DFT results

crystal  space group  functional  average DOS within approximately ±0.2 eV of the Fermi level [states/eV per atom]  Fermi velocity averaged over the Fermi surface [10⁵ m/s]
AgCu2Al  I-4m2, tetragonal  r2SCAN+SOC  0.298  10.32